Simulation summary

[HSE06-D3(BJ)//r2SCAN+rVV10] α-cristobalite SiO2(101) surface with a single-silanol density of 4.9 nm⁻², reaction O-Hf(NEtMe)3* + MeOH → O-Hf(NEtMe)2(OMe)* + HNEtMe (co-reactant's ligand exchange; following O-H* + Hf(NEtMe)4 → O-Hf(NEtMe)3* + HNEtMe; the grafted Hf is bonded to one O and one OH of the surface), 1.63 nm² cell (remark: r2SCAN+rVV10 missed its lab check on barriers; a barrierless path may exist): activation barrier (from the adsorbed state) = 0.27 eV, transition-state energy (relative to the separated reactants) = -0.55 eV, reverse barrier (from the adsorbed products) = 0.41 eV, overall barrier (largest rise from any state to a later one, desorption included) = 0.60 eV
[ωB97M-V//r2SCAN+rVV10] Si(100)-(2×1), with one H on each dimer atom, reaction BCl3 → BCl2* + Cl*, 1.18 nm² cell (remark: r2SCAN+rVV10 missed its lab check on barriers): activation barrier (from the adsorbed state) = 2.01 eV, transition-state energy (relative to the separated reactants) = 1.68 eV